DFT results

[a collision-limit estimate on ωB97M-V//PBE0-D3(BJ)] the gas-phase reaction InCl2(NEtMe) → InCl2 + NEtMe (remark: not checked against measurements): upper-bound log10 k(p→∞) at 200 °C, with k in s⁻¹ = -6.0, upper-bound log10 k(p→∞) at 300 °C, with k in s⁻¹ = -1.5, upper-bound log10 k(p→∞) at 400 °C, with k in s⁻¹ = 1.6
[a collision-limit estimate on ωB97M(2)//PBE0-D3(BJ)] the gas-phase reaction HfBr2 → HfBr + Br (remark: not checked against measurements; spin-orbit coupling is treated only roughly): upper-bound log10 k(p→∞) at 200 °C, with k in s⁻¹ = -34.4, upper-bound log10 k(p→∞) at 300 °C, with k in s⁻¹ = -25.6, upper-bound log10 k(p→∞) at 400 °C, with k in s⁻¹ = -19.3
[a collision-limit estimate on ωB97M-V//PBE0-D3(BJ)] gas-phase reaction GaH2(NH2) → GaH2 + NH2 (remark: not checked against measurements): upper-bound log10 k(p→∞) at 200 °C, with k in s⁻¹ = -25.1, upper-bound log10 k(p→∞) at 300 °C, with k in s⁻¹ = -17.6, upper-bound log10 k(p→∞) at 400 °C, with k in s⁻¹ = -12.3
[a collision-limit estimate on ωB97M-V//PBE0-D3(BJ)] gas-phase reaction TaCl4(NH2) → TaCl3(NH2) + Cl (remark: not checked against measurements): upper-bound log10 k(p→∞) at 200 °C, with k in s⁻¹ = -23.2, upper-bound log10 k(p→∞) at 300 °C, with k in s⁻¹ = -16.0, upper-bound log10 k(p→∞) at 400 °C, with k in s⁻¹ = -11.0
[a collision-limit estimate on ωB97M-V//PBE0-D3(BJ)] gas-phase reaction Ga(OEt)3 → Ga(OEt)2 + OEt (remark: not checked against measurements): upper-bound log10 k(p→∞) at 200 °C, with k in s⁻¹ = -19.3, upper-bound log10 k(p→∞) at 300 °C, with k in s⁻¹ = -12.3, upper-bound log10 k(p→∞) at 400 °C, with k in s⁻¹ = -7.3
[a collision-limit estimate on PBE0-D3(BJ)] gas-phase reaction AlH2(OEt) → AlH2 + OEt (remark: not checked against measurements): upper-bound log10 k(p→∞) at 200 °C, with k in s⁻¹ = -31.4, upper-bound log10 k(p→∞) at 300 °C, with k in s⁻¹ = -22.6, upper-bound log10 k(p→∞) at 400 °C, with k in s⁻¹ = -16.5
[a collision-limit estimate on CCSD(T)//PBE0-D3(BJ)] gas-phase reaction TaO(OMe)3 → TaO(OMe)2 + OMe (remark: not checked against measurements): upper-bound log10 k(p→∞) at 200 °C, with k in s⁻¹ = -33.7, upper-bound log10 k(p→∞) at 300 °C, with k in s⁻¹ = -24.4, upper-bound log10 k(p→∞) at 400 °C, with k in s⁻¹ = -17.8
[a collision-limit estimate on CCSD(T)//PBE0-D3(BJ)] gas-phase reaction BCl3(OMe2) → BCl3 + Me2O (remark: not checked against measurements): upper-bound log10 k(p→∞) at 200 °C, with k in s⁻¹ = 12.1
[a collision-limit estimate on ωB97M(2)//PBE0-D3(BJ)] the gas-phase reaction BMe2Cl → BMeCl + Me (remark: not checked against measurements): upper-bound log10 k(p→∞) at 200 °C, with k in s⁻¹ = -30.0, upper-bound log10 k(p→∞) at 300 °C, with k in s⁻¹ = -21.4, upper-bound log10 k(p→∞) at 400 °C, with k in s⁻¹ = -15.4
[a collision-limit estimate on ωB97M-V//PBE0-D3(BJ)] the gas-phase reaction Ni(allyl)(hfac) → Ni(allyl) + hfac, hfac: hexafluoroacetylacetonato (remark: not checked against measurements; unsure, as CCSD(T) disagrees): upper-bound log10 k(p→∞) at 200 °C, with k in s⁻¹ = -30.4, upper-bound log10 k(p→∞) at 300 °C, with k in s⁻¹ = -21.4, upper-bound log10 k(p→∞) at 400 °C, with k in s⁻¹ = -15.0
[a collision-limit estimate on ωB97M(2)//PBE0-D3(BJ)] the gas-phase reaction Mg(hmds)2 → Mg(hmds) + hmds, hmds: bis(trimethylsilyl)amido (remark: not checked against measurements): upper-bound log10 k(p→∞) at 200 °C, with k in s⁻¹ = -25.3, upper-bound log10 k(p→∞) at 300 °C, with k in s⁻¹ = -17.4, upper-bound log10 k(p→∞) at 400 °C, with k in s⁻¹ = -11.8
[a collision-limit estimate on ωB97M(2)//PBE0-D3(BJ)] the gas-phase reaction SiMe3(iPr) → SiMe3 + iPr (remark: not checked against measurements): upper-bound log10 k(p→∞) at 200 °C, with k in s⁻¹ = -19.9, upper-bound log10 k(p→∞) at 300 °C, with k in s⁻¹ = -13.0, upper-bound log10 k(p→∞) at 400 °C, with k in s⁻¹ = -8.2
[a collision-limit estimate on ωB97M-V//PBE0-D3(BJ)] gas-phase reaction [Y(SH)3]2 → 2 Y(SH)3 (remark: not checked against measurements): upper-bound log10 k(p→∞) at 200 °C, with k in s⁻¹ = -9.7, upper-bound log10 k(p→∞) at 300 °C, with k in s⁻¹ = -4.5, upper-bound log10 k(p→∞) at 400 °C, with k in s⁻¹ = -0.9
[a collision-limit estimate on ωB97M-V//PBE0-D3(BJ)] the gas-phase reaction InHMe2 → InMe2 + H (remark: not checked against measurements): upper-bound log10 k(p→∞) at 200 °C, with k in s⁻¹ = -16.5, upper-bound log10 k(p→∞) at 300 °C, with k in s⁻¹ = -10.7, upper-bound log10 k(p→∞) at 400 °C, with k in s⁻¹ = -6.6
[a collision-limit estimate on ωB97M-V//PBE0-D3(BJ)] gas-phase reaction SnMe3Br → SnMe3 + Br (remark: not checked against measurements): upper-bound log10 k(p→∞) at 200 °C, with k in s⁻¹ = -22.2, upper-bound log10 k(p→∞) at 300 °C, with k in s⁻¹ = -15.4, upper-bound log10 k(p→∞) at 400 °C, with k in s⁻¹ = -10.7
[a collision-limit estimate on PBE0-D3(BJ)] gas-phase reaction Ti(C5Me5)H3 → Ti(C5Me5)H2 + H (remark: not checked against measurements; a structure keeps a stray imaginary mode): upper-bound log10 k(p→∞) at 200 °C, with k in s⁻¹ = -7.0, upper-bound log10 k(p→∞) at 300 °C, with k in s⁻¹ = -2.5, upper-bound log10 k(p→∞) at 400 °C, with k in s⁻¹ = 0.6
[a collision-limit estimate on ωB97M-V//PBE0-D3(BJ)] gas-phase reaction Rh(EtCp)(CO)2 → Rh(EtCp)(CO) + CO (remark: not checked against measurements; a ground state's spin is unsure): upper-bound log10 k(p→∞) at 200 °C, with k in s⁻¹ = -4.7, upper-bound log10 k(p→∞) at 300 °C, with k in s⁻¹ = -0.7, upper-bound log10 k(p→∞) at 400 °C, with k in s⁻¹ = 2.1
[a collision-limit estimate on r2SCAN-D4//PBE0-D3(BJ)] gas-phase reaction GeH3(CF3) → GeH3 + CF3 (remark: not checked against measurements): upper-bound log10 k(p→∞) at 200 °C, with k in s⁻¹ = -13.8, upper-bound log10 k(p→∞) at 300 °C, with k in s⁻¹ = -8.2, upper-bound log10 k(p→∞) at 400 °C, with k in s⁻¹ = -4.3
[a collision-limit estimate on r2SCAN-D4//PBE0-D3(BJ)] gas-phase reaction [Y(tBu)3]2 → 2 Y(tBu)3 (remark: not checked against measurements): upper-bound log10 k(p→∞) at 200 °C, with k in s⁻¹ = 3.1, upper-bound log10 k(p→∞) at 300 °C, with k in s⁻¹ = 6.3, upper-bound log10 k(p→∞) at 400 °C, with k in s⁻¹ = 8.5
[a collision-limit estimate on CCSD(T)//PBE0-D3(BJ)] the gas-phase reaction ZnHI → ZnI + H (remark: not checked against measurements): upper-bound log10 k(p→∞) at 200 °C, with k in s⁻¹ = -19.7, upper-bound log10 k(p→∞) at 300 °C, with k in s⁻¹ = -13.3, upper-bound log10 k(p→∞) at 400 °C, with k in s⁻¹ = -8.9
[a collision-limit estimate on PBE0-D3(BJ)] gas-phase reaction SnCl4(OH2) → SnCl4 + H2O (remark: not checked against measurements; at the collision or kT/h limit): upper-bound log10 k(p→∞) at 200 °C, with k in s⁻¹ = 13.0
[a collision-limit estimate on ωB97M(2)//PBE0-D3(BJ)] gas-phase reaction InH2(CF3) → InH2 + CF3 (remark: not checked against measurements): upper-bound log10 k(p→∞) at 200 °C, with k in s⁻¹ = -12.4, upper-bound log10 k(p→∞) at 300 °C, with k in s⁻¹ = -7.3, upper-bound log10 k(p→∞) at 400 °C, with k in s⁻¹ = -3.7
[a collision-limit estimate on r2SCAN-D4//PBE0-D3(BJ)] gas-phase reaction AsCl2(NMe2) → AsCl2 + NMe2 (remark: not checked against measurements): upper-bound log10 k(p→∞) at 200 °C, with k in s⁻¹ = -5.8, upper-bound log10 k(p→∞) at 300 °C, with k in s⁻¹ = -1.5, upper-bound log10 k(p→∞) at 400 °C, with k in s⁻¹ = 1.6
[a collision-limit estimate on CCSD(T)//PBE0-D3(BJ)] gas-phase reaction SbMe2(SMe) → SbMe2 + SMe (remark: not checked against measurements): upper-bound log10 k(p→∞) at 200 °C, with k in s⁻¹ = -9.3, upper-bound log10 k(p→∞) at 300 °C, with k in s⁻¹ = -4.6, upper-bound log10 k(p→∞) at 400 °C, with k in s⁻¹ = -1.2